First-principles data

[DFT (LDA)] CrTaTe4 (P-6m2, #187) (remark: doubtful: it includes the strain energy of another functional's geometry): formation energy = -0.12 eV/atom
[revPBE] Ga5PAs3Sb (Cm) (remark: doubtful: it includes the strain energy of another functional's geometry): formation energy = -0.29 eV/atom
[MACE-MPA-0 (machine-learned potential)] Y2Sc2AlInN6 (P2/m, #10): formation energy = -1.25 eV/atom
[PBE+U] Na4Cr6TlO12 (P-1): formation energy = -2.13 eV/atom
[LAK] LuSi2TaO8 (I-4, #82) (remark: doubtful: it includes the strain energy of another functional's geometry): formation energy = -3.25 eV/atom
[DFT (LDA)] ordered MoS1.25Se0.75 (P3m1, #156) (remark: doubtful: it includes the strain energy of another functional's geometry): formation energy = -1.05 eV/atom
[PET-OMat-S (machine-learned potential)] Nb3VCN3 (Pmm2, #25): formation energy = -0.83 eV/atom
[DFT (PBE)] Pb2Si3C5 (C2): formation energy = 0.49 eV/atom
[LAK] Ni4Au5Sn3 (P3m1, #156) (remark: doubtful: it includes the strain energy of another functional's geometry): formation energy = 0.21 eV/atom
[rSCAN] ordered Hf0.25Ti0.75N (P4/mmm, #123) (remark: doubtful: it includes the strain energy of another functional's geometry): formation energy = -1.98 eV/atom
[PET-OMAD-S (machine-learned potential)] Ga7Sb4As3 (R3m, #160): formation energy = -0.18 eV/atom
[DFT (LDA)] Mn6AlGaC2 (Fm-3m, #225), spin-polarized, FM (remark: doubtful: it includes the strain energy of another functional's geometry): formation energy = -0.17 eV/atom